DFT results

α-quartz silica, defect pair of aluminum at the silicon position and fluorine at the oxygen position, charge -1, spin 1/2, about C1 symmetry, nucleus: O with 2 Si at 1.60 to 1.65 Å, 1.65 Å from the atom with the most spin by r²SCAN on HSE06 geometries (remark: this charge is never the stable one; in a test radical the isotropic part was over 25% off the all-electron value) → isotropic hyperfine interaction with the oxygen-17 nucleus -60.9 MHz, ¹⁷O axial hyperfine parameter b with A∥ = a + 2b -3.44 MHz